First-principles data

Within PET-OMAD-S (machine-learned potential), MgHg2Zn2Te5 (R3m) is found to have an E_form of -0.36 eV atom⁻¹.
Within SCAN+rVV10, CH3GeNO (Pnma) (remark: doubtful: it includes the strain energy of another functional's geometry) is found to have an E_form of -0.22 eV atom⁻¹.
Within DFT-PBEsol, B4N3P (Amm2) is found to have an E_form of -0.63 eV atom⁻¹.
Cd6Mg2Se5Te3 (P3m1) was studied in DFT-PBEsol, where its E_form equals -0.62 eV atom⁻¹.
Within DFT-PBEsol, MoPdNi2Ge2 (P4mm) is found to have an E_form of -0.29 eV atom⁻¹.
ZrWS4 (P2/m) was studied in DFT-PBEsol (remark: doubtful: it includes the strain energy of another functional's geometry), where its E_form equals -1.03 eV atom⁻¹.
Ba2Bi2O5 (P21/c) was studied in DFT (LDA) (remark: doubtful: it includes the strain energy of another functional's geometry), where its E_form equals -2.18 eV atom⁻¹.
Within LAK, TiSSe (Pc) (remark: doubtful: it includes the strain energy of another functional's geometry) is found to have an E_form of -1.15 eV atom⁻¹.
Within DFT-HSE06, Nb4CrOsB4 (P4/m) (remark: doubtful: it includes the strain energy of another functional's geometry) is found to have an E_form of -0.67 eV atom⁻¹.
Within RPA@PBEsol, CoAl7 (Fm-3m) (remark: doubtful: it includes the strain energy of another functional's geometry) is found to have an E_form of -0.04 eV atom⁻¹.
Within vdW-DF2, IrAu7 (Fm-3m) is found to have an E_form of 0.16 eV atom⁻¹.
Sc5Tl3 (P4/mmm) was studied in AM05 (remark: doubtful: it includes the strain energy of another functional's geometry), where its E_form equals -0.26 eV atom⁻¹.
La4InGa3O12 (P-1) was studied in DFT-PBEsol, where its E_form equals -2.71 eV atom⁻¹.
Within r2SCAN+D3(BJ), HfTi2Se6 (C2/m) is found to have an E_form of -1.37 eV atom⁻¹.
Ag4AlGa (Pmc21) was studied in DFT-HSE06, where its E_form equals -0.04 eV atom⁻¹.
Within DFT-PBEsol, Cd2HgS3 (I4/mmm) is found to have an E_form of -0.37 eV atom⁻¹.